DFT results

[RPBE//rev-vdW-DF2] reaction Ti(CH3)Cl3* + Si* → Ti(CH3)Cl2* + SiCl* on Si/Ti-terminated C54-TiSi2(131) (axes a < b < c) (remark: the barrier may be too low, as DFT didn't follow the whole path): activation barrier with respect to the separately adsorbed reactants = 0.81 eV
[DD-r²SCAN] hexagonal lanthana, Sr_La, M_tot = 2 μ_B at q = +1, M_tot = 1 μ_B at q = 0 (remark: the same atoms are lower as another defect): generalized coordinate change ΔQ, charge states +1/0 = 3.86 amu^½ Å, ΔR_max between charge states +1 and 0 = 0.17 angstrom
[rev-vdW-DF2] solid Al2(tBu)4(C2H5N2)(NH2) (C2H5N2 has SMILES C=N[N-]C), molecular crystal, space group P21/c, Z = 4 in the primitive cell: density ρ = 1.055 g/cm3, lattice parameter along the unique axis = 13.620 angstrom
[hybrid DFT (HSE06)] m-hafnia, Ca_Hf-N_O, lowest-energy configuration for each charge state (remark: the supercell may bias an open shell's anisotropy; not checked against measurements): algebraically smallest eigenvalue of Pij, the elastic dipole tensor, in the 0 charge state (positive if the crystal expands) = 0.2 eV, middle principal value of the elastic dipole tensor Pij at q = 0 (positive = expands the crystal) = 11.3 eV, largest eigenvalue of the defect force-dipole tensor at charge 0 (positive when the defect expands the lattice) = 19.1 eV
[PBEsol on HSE06 geometries] beta-Ga2O3 (C2/m), Sr on Ga's site, charge +1, spin 1, on the Ga site with 6 O at a mean 2.00 Å, about Cs symmetry, nucleus: Ga with 6 O at 1.92 to 2.07 Å, 3.24 Å from the atom with the most spin, mean of 2 alike (remark: a lower, rearranged state exists): ⁶⁹Ga quadrupole coupling constant = 9.12 MHz, integrated spin magnetization in the atom's Voronoi volume = -0.003 electrons
[DFT-PBEsol] Ir (iridium) (Fm3̄m, no. 225), substitutional V on the Ir site at the 1/2⟨110⟩ 60° dislocation, 1/2⟨110⟩(111) slip system, dislocation line along ⟨110⟩, one defect every 8.1 Å along the dislocation: separation between the most favourable binding site and the centre of the dislocation core = 1.3 angstrom, excess Voronoi volume of its most stable site in the clean dislocation core = -1.4 %
[r²SCAN+rVV10] α-quartz SiO₂(101̄0) with 7.6 × 10¹⁴ vicinal silanols cm⁻², etch step (*O)3Si(OH) + HF(g) → (*O)2SiF(OH) + *OH (HF breaking the Si-O back bond), 1.31 nm² slab model: HOMO level of the slab before the etch step (E_vac = 0) = -8.50 eV, E_LUMO (slab, before reaction, vs. vacuum) = -2.06 eV, Δμz per cell (TS − initial surface, z pointing out of the surface) = -0.05 e Å
[DD-PBE0 on r²SCAN geometries] single Sn atom inserted into an amorphous SiCN:H network with 21 at.% H, EF − E_VBM = Eg/2 (remark: not checked against measurements; the glass is a bond-switching model; no lower charge was tried; the guest binds to a flaw of the glass in some cells): equilibrium charge state = 0.00 e
[TASK] an O vacancy near the interface of HfO2/SiO2 on Si(001) (model 2), 2.8 Å into the amorphous SiO2 from interface 3, the second interface of SiO2 with HfO2, at a site bonded to 2 Si (remark: one site in one model; one charge is only metastable; not converged with the cell's size; the same calculation in HSE06 missed its lab check): +2/0 CTL with respect to the VBM of Si = -1.06 eV
[RPBE] P diffusion along the (10-13)[1-210] symmetric tilt grain boundary in hcp Ru (remark: the same calculation in r2SCAN missed its lab check): diffusion activation energy along [12̄10], including any defect formation = 2.54 eV, diffusion activation energy along [303̄2̄], including any defect formation = 3.69 eV, activation energy difference relative to bulk diffusion, along the easiest direction = -0.81 eV, Ea,gb(min) − Ea,bulk + ΔE_seg = -1.84 eV
[r²SCAN+rVV10] restructured amorphous Al₂O₃ surface bearing OH groups following uptake of 0.9 HCl per nm², removal of one surface atom as H2O(g), A = 1.11 nm² per surface cell (remark: not checked against measurements; a rebuilt layer, which a real surface needn't reach; an upper bound; one patch of a glass that a learned potential made): lowest removal energy found among the sites, with any ligands supplied by the surface = 1.27 eV
[DFT (r2SCAN)] α-gallium(III) nitride, B_Ga-Vac_N, charge +3, Cs symmetry, local vibrational mode: the 7th highest of 9, in a phonon gap: fractional contribution to the mode's kinetic energy from the larger contributor of 2 nitrogen atoms 1.52 Å from the defect's boron = 0.28, fraction of the mode's kinetic energy on an N atom 1.52 Å from the defect's B (smaller fraction of 2 such atoms) = 0.24, KE(defect B)/KE(mode) = 0.17, mode kinetic energy fraction on N at 1.53 Å from the defect's B = 0.12